First-principles data

According to r²SCAN+rVV10, the reaction O-H* + HfCl4 → O-HfCl3* + HCl at a full inhibitor layer of 1,2,4-triazole (bound by triazole + OH* → C2H2N3* + H2O; 4.2 per nm²) on amorphous HfO2 with 6.7×10¹⁴ OH/cm² (surface cell area 1.19 nm²) (remark: not checked against measurements; from a constrained structure, not a true saddle; one patch of a glass that a learned potential made) has an ETS relative to the separated reactants of 1.35 eV, a barrier height measured from the adsorbed state of 2.75 eV and a ΔETS, inhibited minus uninhibited surface, each at its best site of 2.99 eV.